compound; symmetry; method; result
Zn₂CuY₂; #12; DFT-r2SCAN; "plasma frequency 2.92 eV; rms Fermi velocity 3.05 ×10⁵ m/s; resistivity times mean free path 19.4 ×10⁻¹⁶ Ω m²; lowest plasma frequency 2.40 eV; highest plasma frequency 3.30 eV; resistivity times mean free path along best axis 16.3 ×10⁻¹⁶ Ω m²"
Al₈Mg₃La; #156; DFT-r2SCAN; "plasma frequency 4.24 eV; rms Fermi velocity 6.40 ×10⁵ m/s; resistivity times mean free path 19.0 ×10⁻¹⁶ Ω m²; lowest plasma frequency 3.22 eV; highest plasma frequency 4.67 eV; resistivity times mean free path along best axis 16.2 ×10⁻¹⁶ Ω m²"
Y3Ni2; R-3; DFT-r2SCAN; "plasma frequency 1.71 eV; rms Fermi velocity 1.54 ×10⁵ m/s; resistivity times mean free path 28.0 ×10⁻¹⁶ Ω m²; lowest plasma frequency 1.64 eV; highest plasma frequency 1.84 eV; resistivity times mean free path along best axis 24.8 ×10⁻¹⁶ Ω m²"
HfLa₄N₅; #79; DFT-r2SCAN; "plasma frequency 2.72 eV; rms Fermi velocity 4.78 ×10⁵ m/s; resistivity times mean free path 32.8 ×10⁻¹⁶ Ω m²; lowest plasma frequency 2.49 eV; highest plasma frequency 3.14 eV; resistivity times mean free path along best axis 23.9 ×10⁻¹⁶ Ω m²"
Fe₃BaAs₃; #11; DFT-r2SCAN; "plasma frequency 2.31 eV; rms Fermi velocity 4.21 ×10⁵ m/s; resistivity times mean free path 42.4 ×10⁻¹⁶ Ω m²; lowest plasma frequency 0.97 eV; highest plasma frequency 3.70 eV; resistivity times mean free path along best axis 17.5 ×10⁻¹⁶ Ω m²"
Cu₄Pt₁₅Pd; #123; DFT-r2SCAN; "plasma frequency 5.15 eV; rms Fermi velocity 4.24 ×10⁵ m/s; resistivity times mean free path 8.85 ×10⁻¹⁶ Ω m²; lowest plasma frequency 4.67 eV; highest plasma frequency 5.37 eV; resistivity times mean free path along best axis 8.20 ×10⁻¹⁶ Ω m²"
CuNiSc₂; #225; DFT-r2SCAN; "plasma frequency 5.71 eV; rms Fermi velocity 5.45 ×10⁵ m/s; resistivity times mean free path 8.38 ×10⁻¹⁶ Ω m²"
AlZnTi; #187; DFT-r2SCAN; "plasma frequency 3.37 eV; rms Fermi velocity 4.15 ×10⁵ m/s; resistivity times mean free path 18.5 ×10⁻¹⁶ Ω m²; lowest plasma frequency 2.11 eV; highest plasma frequency 5.03 eV; resistivity times mean free path along best axis 8.75 ×10⁻¹⁶ Ω m²"
BiCuSrAs; #129; r²SCAN+rVV10; "plasma frequency 5.59 eV; rms Fermi velocity 8.43 ×10⁵ m/s; resistivity times mean free path 15.1 ×10⁻¹⁶ Ω m²; lowest plasma frequency 1.53 eV; highest plasma frequency 6.76 eV; resistivity times mean free path along best axis 10.5 ×10⁻¹⁶ Ω m²"
YCm₄N₅; #87; DFT-r2SCAN; "plasma frequency 1.71 eV; rms Fermi velocity 4.73 ×10⁵ m/s; resistivity times mean free path 85.0 ×10⁻¹⁶ Ω m²; lowest plasma frequency 1.67 eV; highest plasma frequency 1.73 eV; resistivity times mean free path along best axis 83.3 ×10⁻¹⁶ Ω m²"
NaCl-type indium monoselenide; -; DFT-r2SCAN; "plasma frequency 6.53 eV; rms Fermi velocity 9.04 ×10⁵ m/s; resistivity times mean free path 10.9 ×10⁻¹⁶ Ω m²"
Ga₃Au₄Ba₂Sb; #115; DFT-r2SCAN; "plasma frequency 3.75 eV; rms Fermi velocity 4.83 ×10⁵ m/s; resistivity times mean free path 19.5 ×10⁻¹⁶ Ω m²; lowest plasma frequency 2.28 eV; highest plasma frequency 4.30 eV; resistivity times mean free path along best axis 14.9 ×10⁻¹⁶ Ω m²"
CaMgPt; Pnma; DFT-r2SCAN; "plasma frequency 4.29 eV; rms Fermi velocity 6.77 ×10⁵ m/s; resistivity times mean free path 19.2 ×10⁻¹⁶ Ω m²; lowest plasma frequency 4.11 eV; highest plasma frequency 4.48 eV; resistivity times mean free path along best axis 17.0 ×10⁻¹⁶ Ω m²"
La2AgZn; Fm-3m; DFT-r2SCAN; "plasma frequency 4.22 eV; rms Fermi velocity 4.03 ×10⁵ m/s; resistivity times mean free path 13.4 ×10⁻¹⁶ Ω m²"
SnAl₄Ni₁₅; #123; DFT-r2SCAN; "plasma frequency 3.27 eV; rms Fermi velocity 2.92 ×10⁵ m/s; resistivity times mean free path 16.5 ×10⁻¹⁶ Ω m²; lowest plasma frequency 2.71 eV; highest plasma frequency 3.52 eV; resistivity times mean free path along best axis 14.3 ×10⁻¹⁶ Ω m²"
SrLaAgIn; F-43m; DFT-r2SCAN; "plasma frequency 3.97 eV; rms Fermi velocity 4.72 ×10⁵ m/s; resistivity times mean free path 16.8 ×10⁻¹⁶ Ω m²"
hafnium digermanide; #180; DFT-r2SCAN; "plasma frequency 5.28 eV; rms Fermi velocity 7.53 ×10⁵ m/s; resistivity times mean free path 13.7 ×10⁻¹⁶ Ω m²; lowest plasma frequency 4.99 eV; highest plasma frequency 5.42 eV; resistivity times mean free path along best axis 12.8 ×10⁻¹⁶ Ω m²"
Ni₁₄CrV; #123; DFT-r2SCAN; "plasma frequency 3.05 eV; rms Fermi velocity 1.73 ×10⁵ m/s; resistivity times mean free path 11.4 ×10⁻¹⁶ Ω m²; lowest plasma frequency 2.58 eV; highest plasma frequency 3.26 eV; resistivity times mean free path along best axis 10.4 ×10⁻¹⁶ Ω m²"
Au₄Mg₆Ba; #187; DFT-r2SCAN; "plasma frequency 3.96 eV; rms Fermi velocity 5.00 ×10⁵ m/s; resistivity times mean free path 17.8 ×10⁻¹⁶ Ω m²; lowest plasma frequency 2.88 eV; highest plasma frequency 5.52 eV; resistivity times mean free path along best axis 10.0 ×10⁻¹⁶ Ω m²"
Zn₂Pt₂RhMgY₃; #38; DFT-r2SCAN; "plasma frequency 3.24 eV; rms Fermi velocity 4.00 ×10⁵ m/s; resistivity times mean free path 20.1 ×10⁻¹⁶ Ω m²; lowest plasma frequency 2.80 eV; highest plasma frequency 3.87 eV; resistivity times mean free path along best axis 13.3 ×10⁻¹⁶ Ω m²"
TiMn2Co; F-43m; DFT-r2SCAN; "plasma frequency 2.65 eV; rms Fermi velocity 2.88 ×10⁵ m/s; resistivity times mean free path 20.3 ×10⁻¹⁶ Ω m²; spin polarisation of current -100 %"
Zn₃Ni₂Ca₃; #62; DFT-r2SCAN; "plasma frequency 2.21 eV; rms Fermi velocity 2.87 ×10⁵ m/s; resistivity times mean free path 31.4 ×10⁻¹⁶ Ω m²; lowest plasma frequency 1.88 eV; highest plasma frequency 2.48 eV; resistivity times mean free path along best axis 26.9 ×10⁻¹⁶ Ω m²"
SrZnSn; P63/mmc; DFT-r2SCAN; "plasma frequency 1.21 eV; rms Fermi velocity 3.33 ×10⁵ m/s; resistivity times mean free path 151 ×10⁻¹⁶ Ω m²; lowest plasma frequency 0.82 eV; highest plasma frequency 1.36 eV; resistivity times mean free path along best axis 133 ×10⁻¹⁶ Ω m²"
Bi₂AuSr₂; #12; r²SCAN+rVV10; "plasma frequency 1.45 eV; rms Fermi velocity 4.52 ×10⁵ m/s; resistivity times mean free path 116 ×10⁻¹⁶ Ω m²; lowest plasma frequency 0.95 eV; highest plasma frequency 1.68 eV; resistivity times mean free path along best axis 91.7 ×10⁻¹⁶ Ω m²"